Simulation summary

boron nitride [F-43m, #216], B-site vacancy (V(B)), charge 0, spin 3/2, about Td symmetry, nucleus: B with 4 N at 1.56 Å, 2.97 Å from the atom with the most spin, mean of 6 alike
functional: DD-PBE0 on HSE06 geometries
¹¹B isotropic HFCC: -0.34 MHz
A_dip(¹¹B) (A∥ = A_iso + 2A_dip): 0.37 MHz
nuclear quadrupole coupling constant of ¹¹B: -0.03 MHz
spin density integrated over the atom's Voronoi cell: 0.000 electrons